Computed values

* Ga3Al2P3As2 (space group Imm2): hybrid DFT (HSE06) theoretical band gap E$_g$ 2.0 eV